Formula & Space group & Case & Theory & Heat-carrier mean free path (median) [nm] & Median speed of heat-carrying phonons [km/s] & Median heat-carrier lifetime [ps] \\
\hline
trigonal ZnSnTeO6 & P321 & at 600 K & DFT (r2SCAN) & 25 & 3.1 & 6.5 \\